{"formula": "ordered Ge₀.₅Si₀.₅SSe", "sg": "C2", "case": "+1% uniaxial strain parallel to [001]", "xc": "DFT (LDA)", "maximum distance from Ge to its first-shell neighbors [Å]": 2.356, "⟨ε_⊥⟩ [%]": -0.190}
{"formula": "ordered Ge₀.₂₅Si₀.₇₅", "sg": "P2/m", "case": "+0.8% biaxial strain parallel to (001)", "xc": "DFT (PBEsol)", "maximum distance from Ge to its first-shell neighbors [Å]": 2.445, "(001) out-of-plane strain [%]": -0.386}
{"formula": "Ge₈Si₇C", "sg": "Cm", "case": "-0.8% uniaxial strain parallel to [001]", "xc": "DFT (LDA)", "maximum distance from Ge to its first-shell neighbors [Å]": 2.448, "⟨ε_⊥⟩ [%]": 0.206}
{"formula": "LaPdFeGe₂", "sg": "F222", "case": "-0.8% biaxial strain parallel to (001)", "xc": "DFT (PBEsol)", "maximum distance from Ge to its first-shell neighbors [Å]": 2.606, "(001) out-of-plane strain [%]": 0.873}
{"formula": "ordered Sn₀.₅Ge₀.₅N", "sg": "Ima2", "xc": "DFT (PBE)", "maximum distance from Ge to its first-shell neighbors [Å]": 1.925}
{"formula": "ordered PdNiSi₀.₅Ge₁.₅", "sg": "Pm", "case": "+3% biaxial strain parallel to (001)", "xc": "DFT (PBEsol)", "maximum distance from Ge to its first-shell neighbors [Å]": 2.939, "(001) out-of-plane strain [%]": -3.467}
{"formula": "ZrPtGe₂", "sg": "Pmn2₁", "xc": "DFT (PBE)", "maximum distance from Ge to its first-shell neighbors [Å]": 3.276}
{"formula": "ordered GeSe₀.₅S₀.₅", "sg": "Pmc2₁", "case": "-1.2% biaxial strain parallel to (001)", "xc": "rev-vdW-DF2", "maximum distance from Ge to its first-shell neighbors [Å]": 2.610, "(001) out-of-plane strain [%]": 0.413}
{"formula": "thortveitite-type In2Ge2O7", "sg": "C2/m", "case": "at 12 GPa", "xc": "DFT (PBE)", "maximum distance from Ge to its first-shell neighbors [Å]": 1.768, "volumetric strain [%]": -8.203}
{"formula": "Sn2GeSi", "sg": "Pm", "case": "-2% uniaxial strain along [001]", "xc": "DFT (PBE)", "maximum distance from Ge to its first-shell neighbors [Å]": 2.726, "⟨ε_⊥⟩ [%]": 0.389}
{"formula": "Ge₃Si₂C₇", "sg": "Cm", "case": "+2.4% biaxial strain parallel to (100)", "xc": "DFT (PBE)", "maximum distance from Ge to its first-shell neighbors [Å]": 2.668, "(100) out-of-plane strain [%]": 0.321}
{"formula": "GeSi₂O₆", "sg": "C2", "case": "+1% biaxial strain parallel to (001)", "xc": "DFT (PBE)", "maximum distance from Ge to its first-shell neighbors [Å]": 1.755, "(001) out-of-plane strain [%]": -0.431}